Calculated properties

diamond cubic Si (Fd3̄m), Ge–C defect pair (Ge_Si–Cᵢ), charge -1, spin 1/2, about Cs symmetry, nucleus: Si with 4 Si at 2.32 to 2.36 Å, 3.69 Å from the atom with the most spin, mean of 2 alike by r2SCAN on HSE06 geometries (remark: the isotropic part lacks core polarization) -> isotropic hyperfine constant a(²⁹Si) -21.2 MHz, anisotropic HF interaction constant b for ²⁹Si (defined by A∥ = a + 2b) -2.69 MHz
β-N₄Si₃, N-site O (O_N), charge -2, spin 1/2, on the N site with 3 Si at a mean 1.74 Å, about C1 symmetry, nucleus: Si with 1 O at 1.65 Å and 3 N at 1.75 to 1.82 Å, with the most spin by PBEsol on HSE06 geometries (remark: this charge is never the stable one; the isotropic part lacks core polarization) -> isotropic hyperfine constant a(²⁹Si) -263 MHz, anisotropic HF interaction constant b for ²⁹Si (defined by A∥ = a + 2b) -23.1 MHz
zincblende GeSi, vacancy–F defect pair (V_Ge–Fᵢ), an ordered alloy, charge -1, spin 1, about Cs symmetry, nucleus: Si with 4 Ge at 2.40 to 2.41 Å, 2.41 Å from the atom with the most spin, mean of 2 alike by PBEsol on HSE06 geometries (remark: the isotropic part lacks core polarization) -> isotropic hyperfine constant a(²⁹Si) -7.89 MHz, anisotropic HF interaction constant b for ²⁹Si (defined by A∥ = a + 2b) -2.46 MHz
α-quartz O₂Si (P3₂21), Si-site Al (Al_Si), charge +1, spin 1, about C2 symmetry, nucleus: Si with 4 O at 1.60 to 1.63 Å, 3.87 Å from the atom with the most spin, mean of 2 alike by PBEsol on HSE06 geometries (remark: HSE06, which gave the structure, may spread the hole too far; the isotropic part lacks core polarization) -> isotropic hyperfine constant a(²⁹Si) 2.37 MHz, anisotropic HF interaction constant b for ²⁹Si (defined by A∥ = a + 2b) -0.20 MHz
4H-CSi, B–O defect pair (B_Si–Oᵢ), 4H polytype, charge 0, spin 1/2, on the hexagonal site of Si, about C1 symmetry, nucleus: Si with 4 C at 1.87 to 1.89 Å, 4.52 Å from the atom with the most spin by r2SCAN on HSE06 geometries (remark: the isotropic part lacks core polarization) -> isotropic hyperfine constant a(²⁹Si) -11.6 MHz, anisotropic HF interaction constant b for ²⁹Si (defined by A∥ = a + 2b) -1.69 MHz
N₂OSi₂ (Cmc2₁), Si-site P (P_Si), charge -2, spin 1/2, about C1 symmetry, nucleus: Si with 1 O at 1.63 Å and 3 N at 1.72 to 1.76 Å, 3.13 Å from the atom with the most spin by HSE06 (remark: this charge is never the stable one; the isotropic part lacks core polarization) -> isotropic hyperfine constant a(²⁹Si) -11.5 MHz, anisotropic HF interaction constant b for ²⁹Si (defined by A∥ = a + 2b) -1.43 MHz
alpha-Al₂O₃ (R3̄c), Si–vacancy defect pair (Si_Al–V_O), charge 0, spin 1/2, about C1 symmetry, nucleus: Si with 3 O at 1.78 to 1.93 Å, part of the defect and with the most spin by PBEsol on HSE06 geometries (remark: this charge is never the stable one; the isotropic part lacks core polarization) -> isotropic hyperfine constant a(²⁹Si) -1657 MHz, anisotropic HF interaction constant b for ²⁹Si (defined by A∥ = a + 2b) -11.9 MHz